Simulation summary

When an anatase TiO₂ supercell of 8 formula units containing 1 substitutional Zn (Ti site) and 1 interstitial Zn (lowest in energy of the arrangements tried, relaxed to σ_ij = 0, P1 space group, ideal anatase frame with a ≤ b, one domain, fixed-strain response at 0 K) is calculated with PBEsol (remark: the same calculation in r2SCAN+rVV10 missed its lab check; the cell is polar, so this may be a frozen ferroelectric's response), the static relative permittivity ε_r (lowest principal value) is 25.0, the middle eigenvalue of the static dielectric tensor is 43.8 and the highest principal value of the static permittivity tensor is 67.4.

We ran r2SCAN+rVV10 on the reaction Ge2H6(g) → GeH3* + GeH3* (dissociative adsorption; the two halves go to facing atoms of two dimer rows) at whichever two nearby dimer atoms give the lowest path (bare Si and bare Si) on clean strained-Si (001) surface (2×1, +3.0% in-plane strain) (2.51 nm² simulation cell) (remark: the path was followed in a higher electronic state) and found that its d(Ge–Si) in the product (shorter of the two new bonds) is 2.38 angstrom and its longer of the two new Ge-Si bond distances in the product is 2.38 angstrom.

When Rh(cyclo-CCHCHCHCH)(C₂H₄)₂(ads) on Rh(211) is calculated with rev-vdW-DF2, the q_Bader(ads) is -0.29 e, the adsorption-induced work function change at a coverage of one adsorbate per 1.78 nm² is -0.67 eV and the largest harmonic frequency of the adsorbed species is 3106 cm-1.

When V_O near the a-SiO₂/a-InGaZnO₄ interface, model 2 (at a depth of 3.4 Å in amorphous InGaZnO₄ from interface 2, with 1 Ga, 1 In and 1 Zn nearest neighbors) is calculated with HSE06 (remark: one site in one model), the total spin magnetisation in charge state 0 is 0.00 μ_B and the shortest Ga-In distance across the vacancy in charge state 0 is 2.76 angstrom.

When the dissociative attachment of a free electron to ZrCl₂ (gas phase, products ZrCl⁻ and Cl) is calculated with ωB97M-V//ωB97X-D3(BJ) (remark: not checked against measurements), the thermodynamic energy threshold E_thr at 0 K is 4.23 eV.

We ran r2SCAN molecular dynamics on one impact of a neutral 8 eV He atom on pristine tungsten (100) surface (incidence along the surface normal, impact parameters of 1.21 Å and 1.58 Å with respect to two first-layer W atoms, surface temperature 0 K, depth counted downward from the top host atom) (remark: one trajectory, not a mean) and found that its E_kin of the projectile at 24.3 fs is 3.18 eV, its E_kin of the projectile at 28.8 fs is 5.55 eV, its E_kin of the projectile at 32.7 fs is 6.38 eV, its E_kin of the projectile at 36.3 fs is 6.77 eV, its E_kin of the projectile at 43.4 fs is 7.01 eV and its E_kin of the projectile at 47 fs is 7.02 eV.

We ran RPBE on rescaled r2SCAN geometries on a free-standing 0.59 nm diameter [100] nanowire of cubic RhSi (rhodium monosilicide) (space group P2₁3, No. 198) (10 atoms/cell, cell formula Rh₅Si₅) (remark: partly reconstructed from the ideal cut) and found that its N(E_F) is 0.102 states/(eV atom).

When Cu-doped Σ9 (221)[11̄0] symmetric tilt grain boundary of fcc Ir (most favorable segregation site, 1 solute per 0.89 nm²) is calculated with r2SCAN, the d_min(Cu-Ir) at the Cu solute is 2.53 angstrom, the q_Bader of the Cu solute is 0.37 e and the Voronoi cell volume of the Cu solute is 15.3 Å^3.

We ran scalar-relativistic PBE0 on an isolated pair of neutral Rb and La atoms (lowest electronic state found, relative to the separate atoms) (remark: not checked against measurements) and found that its interatomic potential energy U(r) at r = 2.4 Å is 1.861 eV, its interatomic potential energy U(r) at r = 2.6 Å is 0.765 eV, its interatomic potential energy U(r) at r = 2.8 Å is 0.200 eV, its interatomic potential energy U(r) at r = 3 Å is -0.125 eV and its interatomic potential energy U(r) at r = 3.25 Å is -0.362 eV.

We ran CCSD(T)//ωB97X-D3(BJ) on the gas-phase protolysis TiCl4 + (CH3)2NNH2 → Ti(CH3N(CH3)NH)Cl3 + HCl (remark: the same calculation in ωB97M-V missed its lab check on activation energies; its basis overbinds saddles with such heavy atoms, so the barrier is probably too low) and found that its ΔH‡(298 K) relative to separated reactants on the singlet surface is 8.6 kJ mol⁻¹.

We ran r2SCAN on As on Ga's site near the interface of Al2O3 on As-terminated In0.5Ga0.5As(001) (2.2 Å into the In0.5Ga0.5As from interface 2, the lower As-terminated (001) face of In0.5Ga0.5As against Al2O3, at a site bonded to 4 As) (remark: one site in one model; shallow levels aren't counted) and found that its stable charge state at the VBM of In₀.₅Ga₀.₅As is 1 e and its stable defect charge state at E_F = E_C of In₀.₅Ga₀.₅As is 0.00 e.

We ran r2SCAN with HSE06 band edges on vanadium on the Si site in alpha-trisilicon tetranitride (space group P31c, No. 159) (substituting at Wyckoff site 6c with 4 N around it at a mean 1.74 Å, best-case growth environment for doping, V at -1.68 eV and Si at -1.6 eV versus their elemental reservoirs) (remark: an unsure finite-size correction; not checked against measurements) and found that its charge-state -3 formation energy (E_F at the VB maximum) is 16.74 eV, its charge-state -4 formation energy (E_F at the VB maximum) is 22.93 eV and its charge-state -5 formation energy (E_F at the VB maximum) is 29.45 eV.